We ran PBEsol on tetragonal P42/nmc HfO2 with Ti substituting 6.25% of the cations (in-plane cell vectors of the polar phase's (111) plane scaled by +2% biaxial strain, own orientation of lowest energy, one special quasi-random Hf30Ti2O64 cell) (remark: the same calculation in r2SCAN+rVV10 missed its lab check; the tetragonal cell is distorted, and is tetragonal only on average) and found that its energy above the polar Pca2_1 film is 31.0 meV per formula unit.

We ran r²SCAN on gadolinium-doped ZrO2 in the polar Pca2_1 phase, Gd on 6.25% of cation sites with compensating V_O on 1.56% of O sites (in-plane cell vectors of the polar phase's (001) plane scaled by -1% biaxial strain, own orientation of lowest energy, one special quasi-random Zr30Gd2O63 cell) (remark: not checked against measurements) and found that its energy above the polar Pca2_1 film is 0.0 meV per formula unit.